{"compound": "product complex of the gas-phase ligand exchange Cu(iPr-amd) + TiCl4 → CuCl + Ti(iPr-amd)Cl3", "system": "singlet; iPr-amd: N,N'-diisopropylacetamidinate", "method": "ωB97M-V//ωB97X-D3(BJ)", "remark": "not checked against measurements", "enthalpy relative to the separated reactants at 298 K [kJ/mol]": -231.7}
{"compound": "pre-reactive complex for gas-phase ligand exchange between CoCl₂ and SiH(CH₃)₃ to form CoHCl and SiCl(CH₃)₃", "system": "on the quartet potential energy surface", "method": "ωB97M-V//ωB97X-D3(BJ)", "remark": "not checked against measurements", "enthalpy relative to the separated reactants at 298 K [kJ/mol]": -52.4}
{"compound": "intermediate of the gas-phase ligand exchange Si(OCH3)4 + SiH3N(CH3)2 → Si(N(CH3)2)(OCH3)3 + SiH3OCH3", "system": "singlet, with both the reactant and the product bonds", "method": "PBE0-D3(BJ)//ωB97X-D3(BJ)", "remark": "not checked against measurements", "enthalpy relative to the separated reactants at 298 K [kJ/mol]": 29.0}
{"compound": "reactant complex of the gas-phase abstraction Al(CH3CH(CH3)O)(CH3)2 + H → Al(CH3CH(CH3)O)(CH2)(CH3) + H2", "system": "total electron spin 1/2", "method": "PW6B95-D3(BJ)//ωB97X-D3(BJ)", "remark": "not checked against measurements", "enthalpy relative to the separated reactants at 298 K [kJ/mol]": -36.1}
{"compound": "intermediate in the gas-phase ligand-exchange reaction TaH₂I₃ + BH₃ → TaH₃I₂ + BH₂I", "system": "singlet, with both the reactant and the product bonds", "method": "r²SCAN-D4//ωB97X-D3(BJ)", "remark": "not checked against measurements", "enthalpy relative to the separated reactants at 298 K [kJ/mol]": -103.9}
{"compound": "the reactant complex of the gas-phase ligand exchange SiH3Br + AlH3 → SiH4 + AlH2Br", "system": "singlet", "method": "r²SCAN-D4//ωB97X-D3(BJ)", "remark": "not checked against measurements", "enthalpy relative to the separated reactants at 298 K [kJ/mol]": -35.4}
{"compound": "intermediate of the gas-phase silylation Cu(dmap)2 + SiHCl3 → Cu(SiCl3)(dmap) + Hdmap", "system": "doublet, whose only reacting bonds are the old Cu-O and the new H-O; Hdmap: 1-dimethylamino-2-propanol, dmap: 1-dimethylamino-2-propoxide", "method": "r²SCAN-D4//ωB97X-D3(BJ)", "remark": "not checked against measurements", "enthalpy relative to the separated reactants at 298 K [kJ/mol]": 22.9}
{"compound": "reactant complex of the gas-phase abstraction Cu(dmap)2 + OH → Cu(CH3N(CH3)CH2C(CH3)O)(dmap) + H2O", "system": "singlet; dmap: 1-dimethylamino-2-propoxide", "method": "ωB97M-V//ωB97X-D3(BJ)", "remark": "not checked against measurements", "enthalpy relative to the separated reactants at 298 K [kJ/mol]": -84.1}
{"compound": "product complex of the gas-phase protolysis Ru(acac)3 + HCl → Ru(acac)2Cl + Hacac", "system": "doublet; Hacac: acetylacetone (enol), acac: acetylacetonate", "method": "ωB97M-V//ωB97X-D3(BJ)", "remark": "not checked against measurements", "enthalpy relative to the separated reactants at 298 K [kJ/mol]": -39.8}
{"compound": "pre-reactive complex for gas-phase ligand exchange between Ru(CH₃)₂Cl₂ and Al(CH₃)₃ to form Ru(CH₃)₃Cl and Al(CH₃)₂Cl", "system": "S = 1", "method": "ωB97M-V//ωB97X-D3(BJ)", "remark": "not checked against measurements", "enthalpy relative to the separated reactants at 298 K [kJ/mol]": -77.2}
{"compound": "reactant complex (RC) for RhCl₃ + HN(CH₃)₂ → Rh(N(CH₃)₂)Cl₂ + HCl (protolysis, gas phase)", "system": "singlet spin state", "method": "PBE0-D3(BJ)//ωB97X-D3(BJ)", "remark": "not checked against measurements; a ground state's spin is unsure", "enthalpy relative to the separated reactants at 298 K [kJ/mol]": -181.8}
{"compound": "reactant-side complex (gas-phase protolysis, Ta(CH₃)₃Cl₂ + HBr → Ta(CH₃)₂BrCl₂ + CH₄)", "system": "singlet spin state", "method": "PBE0-D3(BJ)//ωB97X-D3(BJ)", "remark": "not checked against measurements", "enthalpy relative to the separated reactants at 298 K [kJ/mol]": -11.8}
{"compound": "reactant complex of the gas-phase abstraction Ti(CH3)2Cp2 + H → Ti(CH2)(CH3)Cp2 + H2", "system": "total electron spin 1/2", "method": "PBE0-D3(BJ)//ωB97X-D3(BJ)", "remark": "not checked against measurements", "enthalpy relative to the separated reactants at 298 K [kJ/mol]": -1.7}